r2SCAN gives neutral Cl on the Mn site (Cl_Mn) in cubic perovskite CsMnCl3 (simulation box of 30 atoms) a net spin magnetisation per cell of 2 Bohr magnetons and a maximum local spin moment of 4.461 Bohr magnetons. DSH gives a Li-for-Se substitution (Li_Se) (site 1 of 2) in ε-GaSe (1 of 16 replaced) (remark: doubtful) a net spin magnetisation per cell of 0.500 Bohr magnetons and a maximum local spin moment of 0.047 Bohr magnetons. PBEsol+U gives a Mn-for-Sn substitution (Mn_Sn) in ilmenite CdSnO3 in R-3 (1 of 8 replaced) a net spin magnetisation per cell of 3 Bohr magnetons and a maximum local spin moment of 3.151 Bohr magnetons. HSE06 gives In substituting for Pb in SrPbSe2 in P4/mmm (1 in 8) (remark: doubtful) a net spin magnetisation per cell of 0.500 Bohr magnetons and a maximum local spin moment of 0.141 Bohr magnetons. r²SCAN+rVV10 predicts that a neutral Mn interstitial (Mn_i) in InMnVF6 in P312 (simulation box of 27 atoms) has a net spin magnetisation per cell of 28 Bohr magnetons and a maximum local spin moment of 4.502 Bohr magnetons. optPBE-vdW predicts that a neutral In vacancy (site 3 of 4) in In4Al3P5Sb2 in Cm (42-atom cell) (remark: doubtful: the moment doesn't fit the electron count, so bands are partly filled on this k-mesh) has a net spin magnetisation per cell of 0.754 Bohr magnetons and a maximum local spin moment of 0.055 Bohr magnetons. r2SCAN gives a neutral missing Cr atom (v_Cr) in CrHfCN in Cm (simulation box of 32 atoms) (remark: doubtful: the moment doesn't fit the electron count, so bands are partly filled on this k-mesh) a net spin magnetisation per cell of 2.509 Bohr magnetons and a maximum local spin moment of 2.378 Bohr magnetons. r2SCAN predicts that an Ag-for-Pt substitution (Ag_Pt) (site 1 of 4) in Sc2Pt9Ni in P4/mmm (1 of 18 replaced) (remark: doubtful) has a net spin magnetisation per cell of 3.699 Bohr magnetons and a maximum local spin moment of 1.174 Bohr magnetons. MS-PBEl predicts that a neutral O interstitial (O_i) in VTaO4 in P2/c (simulation box of 24 atoms) has a net spin magnetisation per cell of 6 Bohr magnetons and a maximum local spin moment of 1.766 Bohr magnetons. N12 gives neutral Pb on the Se site (Pb_Se) (next to 3 Ba, 2 Pb and 1 Sr) in Ba2SrPbSe4 in P2/m (simulation box of 32 atoms) a net spin magnetisation per cell of 2 Bohr magnetons and a maximum local spin moment of 0.432 Bohr magnetons. r²SCAN+D3(BJ) predicts that Ba substituting for Fr (next to 3 Cl and 3 H) in Fr3HCl2 in P-3m1 (1 in 12) has a net spin magnetisation per cell of 0.995 Bohr magnetons and a maximum local spin moment of 0.059 Bohr magnetons. r2SCAN predicts that S substituting for Br in Li2ClBr in P-4m2 (1 in 8) has a net spin magnetisation per cell of 0.999 Bohr magnetons and a maximum local spin moment of 0.492 Bohr magnetons.